DFT results

Compound	Symmetry	System	Functional	Si–S nearest-neighbour bond length for charge +1 [angstrom]	Distance of the Si atom from the lattice site, charge +1 [angstrom]	Si–S nearest-neighbour bond length for charge -1 [angstrom]	Distance of the Si atom from the lattice site, charge -1 [angstrom]
stibnite Sb2S3	Pnma	Si on Sb's site, on the 4c site with 5 S neighbours at a mean 2.70 Å	DD-RSH-CAM	2.10	1.06	2.27	0.17